Simulation summary

When Ba2 Cu1 F6 (Cmce, No. 64) is calculated with r²SCAN shifted to the HSE06 gap, the photon energy at which the direct absorption coefficient reaches 1 μm⁻¹ is 4.76 eV, the calculated offset of the absorption onset above the band gap is 0.00 eV, the photon energy at which the direct absorption coefficient reaches 10 μm⁻¹ is 4.76 eV, the α_dir(589 nm) is 0.00 per μm and the ideal solar conversion efficiency of a 0.5 micron thick PV cell without phonon-assisted absorption is 0.0 %. When Cu4 Ge4 Sr3 (Immm, No. 71) is calculated with r2SCAN, the mean atoms-in-molecules (AIM) charge on Sr is 1.38 e, the mean atoms-in-molecules (AIM) charge on Cu is -0.29 e and the mean atoms-in-molecules (AIM) charge on Ge is -0.74 e.